Simulation summary

amorphous indium gallium zinc oxide with an atomic ratio of In:Ga:Zn = 1:3:2, Ga atom (bonded to 4 O; 3.32 Å from the defect) at an O vacancy holding two H (charge +2; as one H on metal and a hydroxyl; the missing O was bonded to 2 Ga and 1 Zn; nearest metals Ga at 1.9 Å, Ga at 2.0 Å, Zn at 2.9 Å, Ga at 3.3 Å and Ga at 3.3 Å) by LAK on r2SCAN geometries (remark: such values missed their lab check; a learned potential made the glass) => ⁷¹Ga quadrupolar coupling constant C_Q 21.8 MHz